transition state of the gas-phase ligand metathesis of SiCl<sub>2</sub>(CH<sub>2</sub>CH<sub>3</sub>)<sub>2</sub> with Zn(C<sub>2</sub>H<sub>5</sub>)<sub>2</sub> yielding SiCl(CH<sub>2</sub>CH<sub>3</sub>)<sub>3</sub> and Zn(C<sub>2</sub>H<sub>5</sub>)Cl, via the spin-singlet route
functional: ωB97X-D3(BJ)
length of the forming Zn–Cl bond: 2.63 Å
forming-bond Zn-Cl Mayer BO: 0.25

wurtzite GaN (P63mc), B on N's site, charge -1, 1 unpaired electron, no free-carrier scattering, 1e20 defects/cm³
functional: r²SCAN + T-matrix and Boltzmann transport
remark: this method missed its lab check on dopants that give free carriers; the defect's scattering is probably a little low; leaves out scattering by the defect's spin or reorientation; the change in the bonds probably reaches beyond the atoms calculated
phonon thermal conductivity normal to the c-axis at 300 K: 101 W/(m K)
lattice thermal conductivity along the c axis at 300 K: 104 W/(m K)

Ir(111)-(2×2) with 0.25 ML of O in fcc sites, Cl atom (bonded to Ir of the surface) of reacted SOCl2 (split into ClOS (on Ir and O) and Cl (on Ir)), surface coverage 0.98 nm⁻²
functional: r²SCAN+rVV10
remark: other products may be lower
r(Cl_ads–Ir_surf): 2.39 Å
perpendicular height above the outermost heavy atom of the adsorbate-free substrate: 1.1 Å

C (Fd-3m, no. 227), Ge<sub>C</sub>-Mg<sub>C</sub>, total spin moment of 1 μB in the -1 charge state and 0 μB in the -2 charge state
functional: HSE06 hybrid DFT
remark: it has rearranged away from the named sites; the pair isn't bound at some charges; such values missed their lab check
full width at half maximum of the emission band at 0 K for hole capture at charge -2: 0.33 eV

added Au atom in a-Ru<sub>50</sub>Zr<sub>50</sub>, inserted into the largest voids, then relaxed, average over sites
functional: r2SCAN meta-GGA
remark: not checked against measurements; a learned potential made the glass
insertion energy relative to bulk Au: -0.39 eV
saddle-point solution energy of the lowest-barrier hop vs. bulk Au: 0.64 eV

amorphous indium zinc oxide with an atomic In:Zn ratio of 2:1, O atom (bonded to 3 In; to 2 In and 2 Zn without the defect; 3.66 Å from the defect) at interstitial H (charge -1; as a hydroxyl; nearest metals Zn at 2.4 Å, Zn at 2.5 Å, In at 2.7 Å, In at 2.8 Å and In at 3.0 Å)
functional: r2SCAN meta-GGA
remark: not checked against measurements; a learned potential made the glass; metals trap two of the electrons, and in HSE06 such forms are almost never as stable as charge +1; includes a lasting rearrangement of the glass; without the cell's charged background, about 0.2 eV higher per unit of positive charge; with the core hole its sign may differ
O 1s BE shift (initial state only) vs. mean O BE of the defect-free film: -0.67 eV
change in the atom's initial-state O 1s binding energy on introducing the defect: -0.58 eV

2H-MoS2 (P63/mmc) with F on 6.25% of the S sites (2.3×10²¹ cm⁻³), bulk layered crystal, periodic array of neutral dopants, at the undoped r2SCAN+rVV10 lattice, site symmetry m, no spin-orbit coupling
functional: HSE06 on r²SCAN+rVV10 geometries
remark: not checked against measurements
calculated band gap E<sub>g</sub> of the undoped host: 1.489 eV

F absorbed interstitially just under the Al-terminated NiAl(100) surface, weakest-bound of 3 F_ads per cell (4.5 nm⁻²) taken to its lowest-energy site with depth between 2.15 and 4.3 Å, the rest remaining F_ads
functional: rev-vdW-DF2
signed vertical distance of F above the clean slab's top atoms: -4.14 Å
distance from the fluorine atom to its nearest aluminum neighbor: 1.82 Å
distance from the fluorine atom to its nearest nickel neighbor: 2.03 Å
r(F···F) to the closest other F in the layer: 7.05 Å
q<sub>Bader</sub>(F): -1.00 e

reaction Al(N(CH<sub>3</sub>)<sub>2</sub>)2* + CuI* → Al(N(CH<sub>3</sub>)<sub>2</sub>)2I* + Cu* on Al/Cu-terminated θ-CuAl<sub>2</sub>(101)
functional: RPBE//rev-vdW-DF2
remark: the surface itself rearranges
activation barrier from reactants adsorbed at infinite separation: 0.16 eV

AlN(10-10), with one OH on each top Al and one H on each top N, band of the O-H stretch of weakly hydrogen-bonded OH bonded to Al (one mode per cell) at the reacting site after the step O-H* + HfCl4 → O-HfCl3* + HCl, 0.9 nm² cell
functional: r²SCAN+rVV10
remark: not checked against measurements; the product may have lower forms
IR intensity per cell with the field normal to the surface: 9.9 km/mol

amorphous Ga-Zn oxide (Ga:Zn = 2:1), Ga atom (bonded to 4 O; to 5 O without the defect; 2.41 Å from the defect) at an O vacancy with one H 2.2 Å away (charge -1; as H on metal; the missing O was bonded to 2 Ga and 1 Zn; the metals nearest to the vacant site are Ga at 1.2 Å, Zn at 1.9 Å, Ga at 2.4 Å, Ga at 2.7 Å and Zn at 3.1 Å)
functional: HSE06 on r²SCAN geometries
remark: such values missed their lab check; a learned potential made the glass; metals trap two of the electrons
⁷¹Ga C_Q: 17.9 MHz

bare Ag(111) substrate, ordered monolayer of the alkyne C12H5F17 (R-C≡CH → RCC* + ½ H2, R = 1H,1H,2H,2H-perfluorodecyl), 2.78 molecules/nm², 1 per cell
functional: optB88-vdW on rev-vdW-DF2 geometries
remark: not checked against measurements; noisy by about 0.05 eV
work function of the surface without the monolayer: 4.79 eV